1. Ru2HfN3 (P-3m1): SevenNet-0 (machine-learned potential) (remark: doubtful: it relaxed to a cell whose proportions differ from the given one's by over 8%) second-order elastic constant C11 510.3 GPa, second-order elastic constant C12 461.5 GPa, second-order elastic constant C13 257.8 GPa, second-order elastic constant C33 390.9 GPa, second-order elastic constant C44 -51.94 GPa
2. ordered SrZr0.5Ti0.5S3 (P-3m1): SevenNet-0 (machine-learned potential) second-order elastic constant C11 67.61 GPa, second-order elastic constant C12 35.26 GPa, second-order elastic constant C13 19.06 GPa, second-order elastic constant C33 80.60 GPa, second-order elastic constant C44 -20.51 GPa